Simulation summary

DFT-PBEsol predicts that MgCd2ZnS4 (I-4) has a mean electron mass of 0.17 m_e.

DFT (LDA) gives a sheet of Sn2S3Se (Pm) (2 layers) a mean electron mass of 0.36 m_e.

DFT-r2SCAN predicts that rhombohedral ordered In0.5Al0.5GaO3 (R3) has a mean electron mass of 0.27 m_e.

DFT (LDA) predicts that a 2D sheet of rhombohedral Hf3SSe5 (R3) (1 layer) has a mean electron mass of 0.34 m_e.

PBE+D3(BJ) predicts that monoclinic Br4Nb2S3Se (Cm) has a mean electron mass of 1.29 m_e.

PBE+D3(BJ) predicts that a 2D sheet of 1T-tin diselenide (P-3m1) (3 layers) has a mean electron mass of 0.44 m_e.

DFT-PBEsol predicts that orthorhombic ordered Ba0.5Sr0.5Zr0.5Ti0.5O3 (Pmm2) has a mean electron mass of 0.62 m_e.

DFT-PBE gives TaNbP2O10 (P4mm) a mean electron mass of 1.64 m_e.

DFT (LDA) gives a sheet of Sb2Te3 (R-3m) (1 layer) a mean electron mass of 0.10 m_e.

PBE+D3(BJ) gives 2H-tin disulfide (P-3m1) a mean electron mass of 0.38 m_e.

vdW-DF-cx predicts that monoclinic ordered GeS0.5Se0.5 (P2_1/m) has a mean electron mass of 0.24 m_e.

DFT-r2SCAN predicts that triclinic AlGa2In3Sb6 (P1) has a mean electron mass of 0.03 m_e.

LDA+SOC gives a sheet of BiSbSTe2 (R3m) (1 layer) a mean electron mass of 0.08 m_e.

DFT-r2SCAN gives cubic ordered Mg0.25Cd0.75S (Pm-3m) a mean electron mass of 0.23 m_e.

DFT-PBEsol predicts that monoclinic Al2BGaN2P2 (Pm) has a mean electron mass of 0.36 m_e.

optB88-vdW predicts that monoclinic BrCl3Cs2I2Ti (Cm) (remark: doubtful) has a mean electron mass of 1.94 m_e.

mBJ gives triclinic ordered MgSi0.75Ge0.25N2 (P1) a mean electron mass of 0.37 m_e.

PBE+D3(BJ) gives monoclinic Bi3Br4S4Sb (Pm) a mean electron mass of 0.39 m_e.

r2SCAN+D3(BJ) predicts that a sheet of AsPTe3 (C2/m) (1 layer) has a mean electron mass of 0.13 m_e.

DFT-PBE predicts that rock-salt LiBr (Fm-3m) has a mean electron mass of 0.35 m_e.

DFT (LDA) gives Sn2Ge6SeS7 (Cm) a mean electron mass of 0.24 m_e.

DFT-r2SCAN gives orthorhombic AsNbO10Sb2 (Amm2) a mean electron mass of 0.48 m_e.

DFT-r2SCAN predicts that orthorhombic ordered Zn0.75Cd0.25Se0.5S0.25Te0.25 (Pmm2) has a mean electron mass of 0.13 m_e.

DFT-PBEsol gives rhombohedral ordered Lu3Al0.5Ga0.5O6 (R-3) a mean electron mass of 0.43 m_e.

revPBE gives La2Zr2O7 (Fd-3m) a mean electron mass of 1.08 m_e.

BLYP predicts that monoclinic AlGaO3 has a mean electron mass of 0.32 m_e.

DFT (LDA) predicts that HfSSe (P3m1) has a mean electron mass of 0.46 m_e.

PBEsol+D3 predicts that In3Al2GaN6 (Cm) has a mean electron mass of 0.12 m_e.

DFT-PBE predicts that monoclinic ordered PbSe0.2Te0.8 (C2/m) (remark: doubtful) has a mean electron mass of 0.13 m_e.

DFT-PBEsol gives cubic PdPt3Sb4Sc4 (P-43m) a mean electron mass of 0.97 m_e.

r2SCAN+D3(BJ) predicts that monoclinic ordered ThSe0.5S2.5 (Pm) (remark: doubtful) has a mean electron mass of 0.57 m_e.

DFT-PBE gives rhombohedral ordered Si0.5Ge2.5N4 (R-3m) a mean electron mass of 0.32 m_e.